Simulation summary

- pentlandite-type Co9Se8: DFT (r2SCAN) heat of formation -0.20 eV atom⁻¹; vs experimental value: formation enthalpy -0.3765 eV/atom (298.15 K, direct synthesis calorimetry)
- In0.892Ga0.108P (F-43m), random alloy: hybrid DFT (HSE06) calculated band gap 1.52 eV
- KAuS5 (Ibam), (110) surface, ending in 2 S over half a plane of K and S: DFT (r2SCAN) calculated energy gap at the surface 1.98 eV
- Li4Ca(BO3)2 (Pnnm), Ca on Li's site, site 4g at 0.17 0.45 0: r2SCAN with HSE06 band edges transition level ε(+/0) measured from the VBM 5.64 eV, transition level ε(+/0) measured down from the CBM 1.04 eV, transition level ε(0/-) measured from the VBM 5.78 eV, transition level ε(0/-) measured down from the CBM 0.91 eV